Computed values

PBEsol on HSE06 geometries run on Al2O3 on As-terminated In0.5Ga0.5As(001), regular As-As bond with added H (charge +1; 1.4 Å into the In0.5Ga0.5As from the interface; nearest its centre are H at 0.6 Å, As at 1.9 Å and As at 2.3 Å) in a stack (remark: atoms' shifts narrowly missed their lab check; one small model of the interface; the alloy is an ordered stand-in) finished: average initial-state As 3d BE shift due to the defect for 2 atoms 3.4 Å from its center = 0.28 eV, defect-induced initial-state In 3d core-level shift for one atom 3.5 Å from the defect center = 0.19 eV, defect-induced initial-state Ga 2p core-level shift for one atom 3.6 Å from the defect center = 0.15 eV, defect-induced initial-state Al 2p core-level shift for one atom 3.8 Å from the defect center = 0.17 eV, defect-induced initial-state O 1s core-level shift for one atom 3.9 Å from the defect center = 0.27 eV, defect-induced initial-state In 3d core-level shift for one atom 3.9 Å from the defect center = 0.16 eV